Calculated properties

Compound  Case  Method  Remark  Result
low-density amorphous InGaZnO4 (4.75 g/cm³)  O atom (bonded to 2 In and 2 Zn; 2.65 Å from the defect) at an O vacancy holding two H (charge +2; as one H on metal and a hydroxyl; the missing O was bonded to 2 In, 1 Ga and 1 Zn; nearest metals Zn at 2.0 Å, Ga at 2.1 Å, In at 2.6 Å, In at 2.7 Å and Ga at 3.3 Å)  DFT-r2SCAN  not checked against measurements; a learned potential made the glass; without the cell's charged background, about 0.2 eV higher per unit of positive charge; with the core hole its sign may differ  initial-state O 1s core-level binding energy shift relative to the O average in the defect-free film 0.63 eV; initial-state O 1s core-level binding energy shift relative to the same atom in the defect-free structure 1.14 eV
amorphous In-Ga-Zn oxide (In:Ga:Zn = 1:3:2)  O atom (bonded to 1 In, 1 Ga and 2 Zn; 2.18 Å from the defect) at interstitial H (charge -1; as a hydroxyl; nearest metals Zn at 2.4 Å, Zn at 2.5 Å, Zn at 2.8 Å, In at 2.9 Å and Ga at 2.9 Å)  DFT-r2SCAN  not checked against measurements; a learned potential made the glass; metals trap two of the electrons, and in HSE06 such forms are almost never as stable as charge +1; without the cell's charged background, about 0.2 eV higher per unit of positive charge; with the core hole its sign may differ  initial-state O 1s core-level binding energy shift relative to the O average in the defect-free film -0.80 eV; initial-state O 1s core-level binding energy shift relative to the same atom in the defect-free structure -0.38 eV
amorphous In2O3  O atom (bonded to 3 In; 3.03 Å from the defect) at interstitial H (charge +1; as a hydroxyl; nearest metals In at 2.6 Å, In at 2.6 Å, In at 2.9 Å, In at 3.0 Å and In at 3.2 Å)  DFT-r2SCAN  not checked against measurements; a learned potential made the glass; without the cell's charged background, about 0.2 eV higher per unit of positive charge; with the core hole its sign may differ  initial-state O 1s core-level binding energy shift relative to the O average in the defect-free film 0.00 eV; initial-state O 1s core-level binding energy shift relative to the same atom in the defect-free structure 0.09 eV
amorphous oxide of Ga and Zn in the atomic ratio 1:2  O atom (neighbours Ga at 1.86 Å (which has 4 O), Zn at 1.97 Å (4 O), Zn at 2.01 Å (4 O), Zn at 2.34 Å (4 O); 1.54 Å from the defect) at an O vacancy (charge +2; the missing O was bonded to 2 Ga and 2 Zn; nearest metals Zn at 1.6 Å, Zn at 2.1 Å, Ga at 2.4 Å, Ga at 2.9 Å and Zn at 3.1 Å)  DFT-r2SCAN  not checked against measurements; a learned potential made the glass; includes a lasting rearrangement of the glass; without the cell's charged background, about 0.2 eV higher per unit of positive charge; with the core hole its sign may differ  initial-state O 1s core-level binding energy shift relative to the O average in the defect-free film 0.70 eV; initial-state O 1s core-level binding energy shift relative to the same atom in the defect-free structure 0.88 eV
amorphous oxide of In and Ga in the atomic ratio 2:1  O atom (bonded to 1 In and 2 Ga; 2.83 Å from the defect) at an O vacancy holding one H (charge +1; as H on metal; the missing O was bonded to 3 In and 1 Ga; nearest metals In at 2.1 Å, Ga at 2.1 Å, In at 2.4 Å, In at 2.6 Å and In at 3.3 Å)  DFT-r2SCAN  not checked against measurements; a learned potential made the glass; without the cell's charged background, about 0.2 eV higher per unit of positive charge; with the core hole its sign may differ  initial-state O 1s core-level binding energy shift relative to the O average in the defect-free film 0.81 eV; initial-state O 1s core-level binding energy shift relative to the same atom in the defect-free structure 0.26 eV
amorphous phase of In-Ga-Zn-O with 3:1:2 cation stoichiometry  O atom (neighbours Zn at 1.98 Å (which has 4 O), In at 2.14 Å (6 O), In at 2.23 Å (6 O), In at 2.24 Å (6 O)), defect-free, melt-quenched sample 2  DFT-r2SCAN  not checked against measurements; a learned potential made the glass  initial-state O 1s core-level binding energy shift relative to the O average in the defect-free film 0.06 eV
amorphous In-Ga-Zn oxide (In:Ga:Zn = 1:1:2)  O atom (bonded to 2 In and 2 Zn; 2.50 Å from the defect) at interstitial H (charge -1; as H on metal; nearest metals Zn at 1.8 Å, In at 1.9 Å, Zn at 2.9 Å, Ga at 3.0 Å and Zn at 3.2 Å)  DFT-r2SCAN  not checked against measurements; a learned potential made the glass; usually not the lowest form at this charge; without the cell's charged background, about 0.2 eV higher per unit of positive charge; with the core hole its sign may differ  initial-state O 1s core-level binding energy shift relative to the O average in the defect-free film -0.15 eV; initial-state O 1s core-level binding energy shift relative to the same atom in the defect-free structure -0.29 eV
amorphous In-Ga-Zn oxide (In:Ga:Zn = 4:1:1)  O atom (bonded to 3 In and 1 Zn; 3.22 Å from the defect) at interstitial H (charge +1; as a hydroxyl; nearest metals Ga at 2.4 Å, In at 2.7 Å, In at 2.7 Å, Ga at 2.9 Å and Ga at 3.1 Å)  DFT-r2SCAN  not checked against measurements; a learned potential made the glass; without the cell's charged background, about 0.2 eV higher per unit of positive charge; with the core hole its sign may differ  initial-state O 1s core-level binding energy shift relative to the O average in the defect-free film 0.40 eV; initial-state O 1s core-level binding energy shift relative to the same atom in the defect-free structure 0.29 eV
amorphous phase of In-Ga-Zn-O with 3:1:1 cation stoichiometry  O atom (neighbours Ga at 1.86 Å (which has 4 O), Zn at 1.96 Å (3 O), Zn at 2.08 Å (4 O), In at 2.16 Å (5 O); 2.44 Å from the defect) at an O vacancy holding two H (charge 0; as two H on metals; the missing O was bonded to 2 In and 2 Zn; nearest metals Zn at 1.9 Å, In at 2.2 Å, Zn at 2.5 Å, In at 2.5 Å and Zn at 3.0 Å)  DFT-r2SCAN  not checked against measurements; a learned potential made the glass; with the core hole its sign may differ  initial-state O 1s core-level binding energy shift relative to the O average in the defect-free film 0.71 eV; initial-state O 1s core-level binding energy shift relative to the same atom in the defect-free structure 0.36 eV